Fe4NbW (space group F-43m, cubic) by DFT (r2SCAN) → interband ε2 (3 eV) 19, interband ε2 (5 eV) 12
tau-phase B6Ni21Tm2 by DFT (r2SCAN) → interband ε2 (3 eV) 12, interband ε2 (5 eV) 6.5